compound & symmetry & system & functional & remark & result \\
\hline
gaseous SiH3(OEt) & - & name: ethoxysilane & G0W0@ωB97X-D3(BJ)//ωB97X-D3(BJ) & - & binding energy of occupied level 7 (counted from the highest, with levels of like energy grouped) 16.0 eV; binding energy of occupied level 8 (counted from the highest, with levels of like energy grouped) 16.6 eV; binding energy of occupied level 9 (counted from the highest, with levels of like energy grouped) 18.5 eV \\
amorphous GeSe2 & - & reaction Se-Se + CH3OH → Se-OCH3 + H-Se of one molecule with one Se-Se bond, at one 2.34 Å bond picked as typical, with the attacked Se bonded to 1 Se and 1 Ge, and the leaving Se to 1 Se and 1 Ge at an angle of 98° to the bond, at the transition state & r2SCAN+rVV10 & a learned potential made the glass; other bonds change too & Bader charge of the attacked Se 0.15 e; Bader charge of the leaving Se -0.50 e; Bader charge of the molecule's O -1.04 e; Bader charge of the transferred H 0.36 e \\
molybdenum & Im$\bar{3}$m & ordered alloy with Ti on 1 of 16 Mo sites, Mo$_{15}$Ti (Pm-3m), neutral cell, [100] uniaxial tension with lateral and shear stresses relaxed & RPBE & not checked against measurements; earlier instabilities weren't tested & ideal tensile strength (first peak of the true stress) 27.3 GPa; engineering tensile strain at the peak stress 13.9 % \\
boron monoarsenide & F$\bar{4}$3m & interstitial Li at the As core of the 90° Shockley partial, Burgers vector 1/6⟨112⟩, line along ⟨110⟩, glide plane (111), core structure: glide set, with the double-period reconstruction, one defect per 13.5 Å of line & dielectric-dependent r2SCAN hybrid on r2SCAN geometries & the same calculation in r2SCAN missed its lab check in Si; includes the potential of a charged line, which depends on the cell; an electronic state is unsure & binding energy to the dislocation (positive if they attract, Fermi level 46% of the way up the gap, charge -2 at the core and +1 in the bulk) 1.32 eV \\